Computed values

orthorhombic YFeScCrN4 in Cmmm / DFT (r2SCAN) / mass density: 5.74 g/cc / energy relative to competing phases: 45 meV/atom / cohesion energy: 5.68 eV atom⁻¹ / N(EF): 0.02 per eV per atom
Mn7SiO16 in Immm / r2SCAN+U / shear elastic modulus: 131 GPa / tensile modulus: 336 GPa